| formula | case | method | remark | energy relative to the monoclinic phase [meV per formula unit] |
|---|---|---|---|---|
| Si:HfO₂ in the antipolar Pbca phase, 12.5 cation% Si | zero stress, one Hf₂₈Si₄O₆₄ special quasirandom structure (SQS) | r2SCAN+rVV10 | not checked against measurements; the monoclinic phase is strongly distorted | 114.1 |
| tetragonal (P42/nmc) ZrO2 with Si on 12.5% of the cation sites | stress-free, one quasi-random Zr28Si4O64 cell | LDA | the same calculation in r2SCAN+rVV10 missed its lab check; the monoclinic phase is strongly distorted; a more distorted form of the stress-free monoclinic phase is lower; the tetragonal cell is distorted, and is tetragonal only on average | -66.8 |
| antipolar orthorhombic (Pbca) ZrO2 with Si on 12.5% of the cation sites, with the dopants clustered on neighbouring sites | Zr₂₈Si₄O₆₄ periodic cell, no epitaxial constraint, relaxed lattice | r2SCAN | not checked against measurements; the monoclinic phase is strongly distorted | 99.9 |
| tetragonal (P42/nmc) Hf₀.₅Zr₀.₅O₂ doped with 18.8 at.% Si (cation basis) | zero stress, one Hf₁₃Zr₁₃Si₆O₆₄ special quasirandom structure (SQS) | r2SCAN | the same calculation in r2SCAN+rVV10 missed its lab check; the monoclinic phase is strongly distorted; the tetragonal cell is distorted, and is tetragonal only on average | -32.0 |
| P42/nmc ZrO₂ with 12.5 cation% Ge layered plane by plane into adjacent cation planes normal to the polar phase's b-axis | Zr₂₈Ge₄O₆₄ periodic cell, no epitaxial constraint, relaxed lattice | r2SCAN+rVV10 | this method missed its lab check; the monoclinic phase is strongly distorted | -22.0 |
| antipolar Pbca phase of ZrO₂ with Li substituted on 6.25% of the cation sites and 4.69% of the O sites vacant for charge compensation | zero stress, one Zr₃₀Li₂O₆₁ special quasirandom structure (SQS) | HSE06 on r2SCAN+rVV10 geometries | not checked against measurements | 59.8 |
| Ge:HfO₂ in the antipolar Pbca phase, 18.8 cation% Ge | zero stress, one Hf₂₆Ge₆O₆₄ special quasirandom structure (SQS) | r2SCAN+rVV10 | not checked against measurements; the monoclinic phase is strongly distorted | 106.9 |
| antipolar orthorhombic HfO₂ (space group Pbca) in which silicon substitutes for 12.5% of the cations by filling consecutive cation layers one at a time (layers normal to b of the polar phase) | Hf₂₈Si₄O₆₄ periodic cell, no epitaxial constraint, relaxed lattice | PBEsol | not checked against measurements; the monoclinic phase is strongly distorted | 129.2 |
| HfO₂ (Pbcn, SG 60) with germanium at 25% of cation sites | zero stress, one Hf₂₄Ge₈O₆₄ special quasirandom structure (SQS) | r2SCAN | not checked against measurements; the monoclinic phase is strongly distorted | -0.5 |
| tetragonal (P42/nmc) Hf₀.₅Zr₀.₅O₂ doped with P on 12.5% of the cation sites and charge-compensating vacancies on 3.12% of the cation sites | zero stress, one Zr₁₄Hf₁₃P₄O₆₄ special quasirandom structure (SQS) | LDA | the same calculation in r2SCAN+rVV10 missed its lab check; the tetragonal cell is distorted, and is tetragonal only on average | -46.4 |
| tetragonal (P42/nmc) ZrO₂ doped with 37.5 at.% Ti (cation basis) | zero stress, one Zr₂₀Ti₁₂O₆₄ special quasirandom structure (SQS) | LDA | the same calculation in r2SCAN+rVV10 missed its lab check; the tetragonal cell is distorted, and is tetragonal only on average | 52.5 |
| antipolar Pbca phase of ZrO₂ with La substituted on 18.8% of the cation sites and 4.69% of the O sites vacant for charge compensation | zero stress, one Zr₂₆La₆O₆₁ special quasirandom structure (SQS) | HSE06 on r2SCAN+rVV10 geometries | not checked against measurements | 6.5 |